We ran r²SCAN on K2Li14Pb3O14 (space group Immm) and found that its √⟨u_a²⟩ of Pb at 298 K is 0.064 Å, its RMS atomic displacement (Pb, b axis, 298 K) is 0.070 Å, its u<sub>rms</sub> of Pb along c at 298 K is 0.065 Å, its √⟨u_a²⟩ of O at 298 K is 0.083 Å, its RMS atomic displacement (O, b axis, 298 K) is 0.093 Å and its u<sub>rms</sub> of O along c at 298 K is 0.094 Å.